Computed values

compound & space group & theory & formation energy [eV atom⁻¹] \\
\hline
PaSiSe & Immm, No. 71 & DFT (r2SCAN) & -0.8 \\
Th$_{3}$As & Pbcm, No. 57 & DFT (r2SCAN) & -0.6 \\
D019 GaFe$_{3}$ & - & DFT (r2SCAN) & -0.1 \\
Ta$_{3}$YN$_{6}$ & P2$_{1}$/m, No. 11 & DFT (r2SCAN) & -1.4 \\
SrSiB$_{2}$O$_{6}$ & R$\bar{3}$, No. 148 & r2SCAN+rVV10 & -2.9 \\
Cs15CuPd8I16Cl32 & Cm & HSEsol & -1.2 \\
Cu$_{17}$NiP$_{9}$ & I$\bar{4}$m2, No. 119 & DFT (r2SCAN) & -0.1 \\
WTa$_{6}$PdLa$_{8}$O$_{32}$ & P1, No. 1 & r2SCANh & -3.3 \\